With HSE06 hybrid DFT, we obtain for a (100)-oriented surface of Au2Cu2SnSb (I4mm, no. 107) (slab thickness = 6.2 Å) a work function of 4.51 eV.
Calculations on a (110)-oriented surface of Ba5AgZn4 (P4/mmm, no. 123) (slab thickness = 8.5 Å) with HISS yield a work function of 2.49 eV.
Calculations on a (100)-oriented surface of LaCoPO (P4/nmm, no. 129) (slab thickness = 9.7 Å) with vdW-DF-C09 yield a work function of 3.50 eV.
Calculations on a (101)-oriented surface of Sr4IrAu (P4/mmm, no. 123) (slab thickness = 4.2 Å) with DFT (PBEsol) (remark: doubtful) yield a work function of 2.34 eV.
Calculations on a (001)-oriented surface of La2NiS (Cmcm, no. 63) (slab thickness = 4.1 Å) with HISS yield a work function of 2.50 eV.
Calculations on a free-standing 2D crystal of Ta2Pt3S2Se8 (C2/m, no. 12) (2L) with N12 yield a work function of 4.95 eV.
With r2SCAN meta-GGA, we obtain for a (110)-oriented surface of EuHg (Pm-3m, no. 221) (slab thickness = 10.7 Å) a work function of 2.96 eV.
With HSE06 hybrid DFT, we obtain for the (110) surface of TaCu2Al (P4/mmm) (4.0 Å film) a work function of 4.27 eV.
Calculations on a (001)-oriented surface of CoCu8 (I4/mmm, no. 139) (slab thickness = 5.3 Å) with r2SCAN+rVV10 yield a work function of 4.72 eV.
Calculations on a (100)-oriented surface of V2WSi2 (P4/mbm, no. 127) (slab thickness = 16.1 Å) with DFT (PBEsol) yield a work function of 4.70 eV.
Calculations on a (001)-oriented surface of RuGeSi (P4/nmm, no. 129) (slab thickness = 21.5 Å) with r2SCAN+SOC yield a work function of 4.82 eV.
With N12, we obtain for a neutral vacant Sb site in a sheet of MgSb2F8 (33-atom supercell) a work function of 7.51 eV.
With HSE06 hybrid DFT, we obtain for the (11-20) surface of HfNb2VN4 (P3m1) (4.4 Å film) a work function of 3.90 eV.
With v2-sregTM, we obtain for the (010) surface of LaYPd2In4 (Amm2) (11.4 Å film) a work function of 3.90 eV.
With r2SCAN+SOC, we obtain for a (101)-oriented surface of ZrTa2Al4 (I4/mmm, no. 139) (slab thickness = 8.4 Å) a work function of 4.52 eV.
With DFT (PBEsol), we obtain for a (100)-oriented surface of SrNi2Sb2 (P4/nmm, no. 129) (slab thickness = 6.7 Å) a work function of 3.86 eV.
Calculations on the (101) surface of Y5Sc4Rh4 (I4/m) (7.8 Å film) with HSE06 hybrid DFT yield a work function of 3.05 eV.
Calculations on the (110) surface of Sc2Au3Ag (P4mm) (9.9 Å film) with r2SCAN meta-GGA yield a work function of 4.16 eV.
Calculations on a (100)-oriented surface of Ni3Fe (P4/nmm, no. 129) (slab thickness = 7.3 Å) with DFT (PBEsol) yield a work function of 4.47 eV.
Calculations on a (100)-oriented surface of Co4PtNi8 (C2/m, no. 12) (slab thickness = 11.7 Å) with HSE12s (remark: doubtful: the cells may be in different spin or electronic states, so their differences needn't come from the stated change) yield a work function of 4.04 eV.
Calculations on a (100)-oriented surface of Pu2Pd2In (P4/mbm, no. 127) (slab thickness = 11.1 Å) with DFT (PBEsol) (remark: not the ground state) yield a work function of 3.13 eV.
Calculations on a (010)-oriented surface of Y6C2PS3 (C2/m, no. 12) (slab thickness = 11.3 Å) with HSE12 yield a work function of 2.13 eV.
Calculations on a (10-10) film of MgY3N (about 8 Å thick ({211} on the underlying cubic axes)) with vdW-DF-cx yield a work function of 2.02 eV.
With HISS, we obtain for a (100)-oriented surface of CoPdNi2 (I-4m2, no. 119) (slab thickness = 3.6 Å) a work function of 4.56 eV.
Calculations on a (110)-oriented surface of MgY2Au (P4/mmm, no. 123) (slab thickness = 12.9 Å) with HSE06 hybrid DFT yield a work function of 3.57 eV.
Calculations on a (100)-oriented surface of Cu2HgSiS4 (I-42m, no. 121) (slab thickness = 8.1 Å) with r2SCAN meta-GGA yield a work function of 6.10 eV.
Calculations on a (110)-oriented surface of Ti2RuRh (Fm-3m, no. 225) (slab thickness = 4.3 Å) with HSE06 hybrid DFT yield a work function of 4.19 eV.
Calculations on a (100)-oriented surface of LaRu2Si2N (I4/mmm, no. 139) (slab thickness = 6.1 Å) with SCAN+rVV10 yield a work function of 4.34 eV.
With r2SCAN+SOC, we obtain for a (001)-oriented surface of TiPd2 (I4/mmm, no. 139) (slab thickness = 8.6 Å) a work function of 4.63 eV.
Calculations on a (010)-oriented surface of Cd5ZnO6 (C2/m, no. 12) (slab thickness = 4.9 Å) with r2SCAN+D3(BJ)-ATM (remark: doubtful) yield a work function of 4.58 eV.
Calculations on a (110) film of CeC2 (about 10 Å thick) with HSE06 hybrid DFT yield a work function of 2.25 eV.
With DFT (PBEsol), we obtain for the (11-20) surface of Sc2TeS (R3m) (5.6 Å film) a work function of 3.57 eV.